DFT results

| compound | symmetry | functional | result |
|---|---|---|---|
| LaPd4Pt2 | I4/mmm | DFT-r2SCAN | field gradient Vzz (Pt) -2.69 ×10²¹ V/m²; field gradient's asymmetry (Pt) 0.00 |
| Y8IrPd2 | C2/m | DFT-r2SCAN | field gradient Vzz (Ir) -9.46 ×10²¹ V/m²; field gradient's asymmetry (Ir) 0.29; quadrupole coupling size (Ir) 187 MHz; highest NQR line (Ir) 94.6 MHz |
| Ba4Ag | Fdd2 | DFT-r2SCAN | field gradient Vzz (Ag) 1.28 ×10²¹ V/m²; field gradient's asymmetry (Ag) 0.82 |
| Ba6ZnIn2 | P42/mnm | DFT-r2SCAN | field gradient Vzz (Zn) 2.94 ×10²¹ V/m²; field gradient's asymmetry (Zn) 0.88; quadrupole coupling size (Zn) 8.67 MHz; highest NQR line (Zn) 2.34 MHz; field gradient Vzz (In) -4.04 ×10²¹ V/m²; field gradient's asymmetry (In) 0.20 |